Crystal	Symmetry	Case	Method	Remark	ΔEf [eV]	observed
GeSi5	I-4m2	neutral Si vacancy (site 2 of 3), 30-atom cell, Ge-rich	GGA-PBE	-	3.7	-
WZnBa2O6	Fm-3m	neutral W antisite on the Zn site (WZn), 40-site supercell, all Δμ = 0 relative to the elemental phases	LAK	doubtful: it includes the strain energy of another functional's geometry	2.0	-
AlGaCu2O4	P-3m1	neutral vacancy on the Ga sublattice (VGa), 32-site supercell, all Δμ = 0 relative to the elemental phases	WC	doubtful: it includes the strain energy of another functional's geometry	6.9	-
trigonal Te	P3121	neutral Te vacancy, 27-atom cell, from the pure elements	DFT-LDA	doubtful: it includes the strain energy of another functional's geometry	0.8	Te (P3121): vacancy formation energy 0.8 eV (single crystal, approximate, from quenched-in acceptor concentration attributed to vacancies, quenching)
HfCl4	P-1	neutral Cl vacancy (1-fold site), 30-atom cell, Cl-rich	PET-OMat-S+D3(BJ) (machine-learned potential)	-	3.4	-
SiGe5N8	I-4	neutral vacancy on the Ge sublattice (VGe) (site 2 of 2), 28-site supercell, all Δμ = 0 relative to the elemental phases	MACE-MPA-0 (machine-learned potential)	-	8.3	-
TiSiO4	P2	neutral vacancy on the O sublattice (VO) (site 4 of 6), 36-site supercell, all Δμ = 0 relative to the elemental phases	SevenNet-0 (machine-learned potential)	-	5.5	-
Co2NiS4	I41/amd	neutral Co interstitial (Co_i), 28-site supercell, all Δμ = 0 relative to the elemental phases	revTPSS	doubtful: it includes the strain energy of another functional's geometry	1.0	-
Cu5Sr	P6/mmm	neutral vacancy on the Cu sublattice (VCu) (6-fold site), +3% biaxial (0001) strain, 36-atom supercell, Sr-rich conditions	GGA-PBE	-	0.7	-
Mg4SnSiO8	F-43m	neutral Si-on-Mg antisite, 28-atom cell, from the pure elements	GGA-PBE	-	3.9	-
MoTaS2Se2	P3m1	neutral vacancy on the Se sublattice (VSe) (next to 3 Ta), 24-site supercell, all Δμ = 0 relative to the elemental phases	vdW-DF-cx	doubtful: it includes the strain energy of another functional's geometry	2.5	-
Ge3N4	P31c	neutral N interstitial, 28-atom cell, N-rich	PBE+D3(BJ)	doubtful: it includes the strain energy of another functional's geometry	4.1	-
SnHf2S6	P-3m1	neutral vacancy on the S sublattice (VS) (site 1 of 3), 36-site supercell, all Δμ = 0 relative to the elemental phases	DFT-LDA	doubtful: it includes the strain energy of another functional's geometry	4.3	-
Zr3HfO8	P-42m	neutral vacancy on the O sublattice (VO) (next to 1 Hf and 1 Zr), 24-site supercell, all Δμ = 0 relative to the elemental phases	MACE-MPA-0+D3(BJ) (machine-learned potential)	-	6.0	-
BiSb3Te6	P1	neutral Te antisite on the Sb site (TeSb) (site 1 of 3), 30-site supercell, all Δμ = 0 relative to the elemental phases	PBE+D3(BJ)	doubtful	0.8	-
WTi	Pm-3m	neutral vacancy on the W sublattice (VW), in the titanium-rich limit, using a cell of 32 atoms	r2SCAN meta-GGA	-	1.9	-
W2NbSi6	C2/m	neutral O interstitial defect (O_i), 27-site supercell, all Δμ = 0 relative to the elemental phases	GGA-PBE	-	0.4	-
AlK2F5	P4/mmm	neutral vacancy on the K sublattice (VK), 32-site supercell, all Δμ = 0 relative to the elemental phases	AM05	doubtful: it includes the strain energy of another functional's geometry	6.8	-
Ga2PAs	P3m1	neutral As interstitial, 36-atom cell, from the pure elements	GGA-PBE	doubtful: it includes the strain energy of another functional's geometry	4.1	-
TiSTe	-	neutral Ti vacancy in a sheet, under +3% of biaxial strain in its plane, 36-atom cell, from the pure elements	MACE-MPA-0 (machine-learned potential)	-	3.8	-
InSc5N6	P-3m1	neutral vacancy on the Sc sublattice (VSc) (site 1 of 3), 36-site supercell, all Δμ = 0 relative to the elemental phases	GGA-PBEsol	doubtful	9.4	-
In2AsSb	P3m1	neutral As antisite on the Sb site (AsSb), 36-site supercell, all Δμ = 0 relative to the elemental phases	MACE-MPA-0+D3(BJ) (machine-learned potential)	-	-0.3	-
ZrN	I4/mmm	neutral vacancy on the Zr sublattice (VZr), +3% biaxial (001) strain, 32-atom supercell, Zr-rich conditions	GGA-PBE	-	3.2	-
SiGe	C2/m	neutral Si-on-Ge antisite, under -1% of biaxial strain in the (11-20) plane ({110} on the underlying cubic axes), 36-atom cell, Si-rich	GGA-PBE	doubtful: it includes the strain energy of another functional's geometry	0.0	-